First-principles data

B_Si with additional H near the interface of HfO2/SiO2 on strained Si0.75Ge0.25(001) (strained to Si) (0.0 Å into the Si0.75Ge0.25 from interface 1, the upper (001) face of Si0.75Ge0.25 against SiO2) was studied in r²SCAN (remark: one site in one model; this method missed its lab check), where its Si-H bond length, charge state 0 equals 1.488 angstrom, its harmonic Si-H stretch frequency at charge 0 equals 2157 cm-1, its anharmonic silicon-hydrogen stretching wavenumber, charge 0 equals 2078 cm-1, its harmonic Si-D stretch wavenumber at charge state 0 equals 1552 cm-1 and its anharmonically corrected Si-D stretch wavenumber for charge state 0 equals 1511 cm-1.
Within r²SCAN, a regular Si-Si bond with added H and OH near the interface of SiO2 on Si0.5Ge0.5(001) strained to Si (1.6 Å into the Si0.5Ge0.5 from interface 1) (remark: one site in one model; its depth differs with its charge; this method missed its lab check) is found to have a Si-H bond length, charge state 0 of 1.487 angstrom, a harmonic Si-H stretch frequency at charge 0 of 2138 cm-1, an anharmonic silicon-hydrogen stretching wavenumber, charge 0 of 2051 cm-1, a harmonic Si-D stretch wavenumber at charge state 0 of 1538 cm-1 and an anharmonically corrected Si-D stretch wavenumber for charge state 0 of 1493 cm-1.